First-principles data

Q: What does TASK give for interstitial-type O defect near the interface of an orthorhombic HfO2(100) layer on non-crystalline SiO2 (0.1 Å into the orthorhombic HfO2 from interface 1, bonded to 4 Hf at charge +1, bonded to 3 Hf at charge -2) (remark: one site in one model; the defect moves or rebonds away from this site; the same calculation in HSE06 missed its lab check)?
A: The defect charge transition energy (+1/0) above the valence band edge of orthorhombic HfO2 is 0.75 eV.